{"formula": "Mo(110) at a terrace loading of 5.4 Cl/nm²", "case": "etch step *MoOCl + *Cl → MoOCl2(g) (the Mo is an adatom, and takes Cl from the terrace), 1.12 nm² surface cell", "xc": "RPBE//r2SCAN+rVV10", "remark": "not checked against measurements; the open-shell product is less sure", "overall energy barrier, desorption included (largest energy rise from any state to any later state) [eV]": 2.63}
{"formula": "α-cristobalite SiO2(101) with 4.9 single silanols per nm²", "case": "reaction O-SiMe3* + Sn(NMe2)4 → O-Sn(NMe2)3* + SiMe3(NMe2) (inhibitor's displacement; following O-H* + SiMe3(NMe2) → O-SiMe3* + HNMe2; the grafted Si is bonded to one O of the surface), 1.63 nm² cell", "xc": "HSE06-D3(BJ)//r2SCAN+rVV10", "remark": "not checked against measurements; a lower path may exist; includes a rearrangement after desorption", "overall activation energy, largest rise from any state to a later one, with desorption included [eV]": 2.51}